DFT results

MgCd2F6 (P-31m) (on the lattice of MgZn2F6) was studied in DD-RSH-CAM, where its calculated minimum direct energy gap equals 10.76 eV.